DFT results

## Cu$_{11}$Zn$_{13}$ (space group Pmm2, orthorhombic), nonmagnetic calculation
r2SCAN meta-GGA results
formation energy: -0.10 eV atom⁻¹

## CaRuSiSe5 (space group P212121)
r2SCAN meta-GGA results
formation energy: -0.76 eV atom⁻¹

## BaMg$_2$In$_2$N$_4$ (space group P4$_2$/n, tetragonal)
r2SCAN meta-GGA results
formation energy: -0.58 eV atom⁻¹

## Hf$_3$SbAs$_2$ (space group P6$_3$/mmc, hexagonal)
r2SCAN meta-GGA results
formation energy: -0.93 eV atom⁻¹

## Hf$_2$ON$_2$ (space group R$\bar{3}$m, rhombohedral)
HSE06 hybrid DFT results
formation energy: -2.17 eV atom⁻¹

## CaNiMoO$_4$(O$_2$) (space group Pc, monoclinic)
r2SCAN+U results
formation energy: -1.99 eV atom⁻¹

## LiInSe2 (space group R-3m)
r2SCAN+rVV10 results
formation energy: -0.99 eV atom⁻¹

## Cu$_2$O(SO$_4$) (space group I4$_1$/amd, tetragonal)
r2SCAN+U results
formation energy: -1.14 eV atom⁻¹
measured: Cu2O(SO4) (C2/m): formation enthalpy -927.6 kJ/mol (298 K)

## NbMn$_2$Co$_3$B$_3$ (space group Pmma, orthorhombic)
r2SCAN meta-GGA results
formation energy: -0.39 eV atom⁻¹

## BaGeIrO$_6$ (space group P$\bar{3}$1c, trigonal)
r2SCAN meta-GGA results
formation energy: -1.70 eV atom⁻¹

## TiVB$_4$ (space group P6/mmm, hexagonal)
r2SCAN meta-GGA results
formation energy: -0.94 eV atom⁻¹

## LaSc2N3 (space group P21/m)
r2SCAN meta-GGA results
formation energy: -1.88 eV atom⁻¹

## Li$_3$ScNi$_2$ (space group Cm, monoclinic)
r2SCAN meta-GGA results
formation energy: -0.21 eV atom⁻¹

## low-temperature Na$_2$Ti$_3$Cl$_8$, nonmagnetic calculation
r2SCANh results
formation energy: -1.88 eV atom⁻¹

## SrNbWTe$_5$ (space group P4/nbm, tetragonal)
r2SCAN meta-GGA results
formation energy: -0.44 eV atom⁻¹

## Ta$_2$VNi$_6$Ga$_3$ (space group Cmcm, orthorhombic)
r2SCAN meta-GGA results
formation energy: -0.35 eV atom⁻¹

## Na$_3$BO$_3$ (space group P2$_1$/c, monoclinic)
r2SCAN meta-GGA results
formation energy: -2.14 eV atom⁻¹

## Sc$_2$Se$_3$ (space group P$\bar{3}$1m, trigonal)
r2SCAN+rVV10 results
formation energy: -1.93 eV atom⁻¹

## PbZr$_3$O$_2$ (space group P6$_3$/mmc, hexagonal)
r2SCAN+rVV10 results
formation energy: -1.87 eV atom⁻¹

## LuGa$_3$O$_6$ (space group I4$_1$/acd, tetragonal)
r2SCAN meta-GGA results
formation energy: -2.46 eV atom⁻¹

## Zn$_2$FeV$_3$O$_{11}$ (space group P$\bar{1}$, triclinic)
r2SCAN+U results
formation energy: -2.11 eV atom⁻¹

## YZn2MoO6 (space group I41/acd)
r2SCAN meta-GGA results
formation energy: -2.31 eV atom⁻¹

## YScHfSe5 (space group P21/c)
r2SCAN+rVV10 results
formation energy: -1.79 eV atom⁻¹

## Li$_2$NiMn$_2$AlO$_8$ (space group C2/m, monoclinic)
r2SCAN meta-GGA results
formation energy: -2.21 eV atom⁻¹

## Zn$_3$BN$_3$ (space group Pnma, orthorhombic)
r2SCAN meta-GGA results
formation energy: -0.35 eV atom⁻¹

## RuSe$_2$ (space group P2$_1$/m, monoclinic)
r2SCAN+rVV10 results
formation energy: -0.41 eV atom⁻¹
measured: RuSe2 (Pa-3): formation enthalpy -175.3 kJ/mol (298 K)

## Cu$_3$MoO$_3$ (space group C2/m, monoclinic), nonmagnetic calculation
r2SCAN meta-GGA results
formation energy: -1.15 eV atom⁻¹

## MgSb$_2$SiTe$_6$ (space group P$\bar{1}$, triclinic)
r2SCAN+rVV10 results
formation energy: -0.28 eV atom⁻¹

## ZrMo$_2$O$_5$ (space group P$\bar{1}$, triclinic)
r2SCAN meta-GGA results
formation energy: -2.50 eV atom⁻¹

## TiC6 (space group R-3m)
r2SCAN meta-GGA results
formation energy: 0.13 eV atom⁻¹

## GeNb$_2$O$_6$ (space group Cc, monoclinic), nonmagnetic calculation
r2SCAN meta-GGA results
formation energy: -2.53 eV atom⁻¹

## Cu2Ta3NbO11 (space group C2/c)
r2SCAN meta-GGA results
formation energy: -2.56 eV atom⁻¹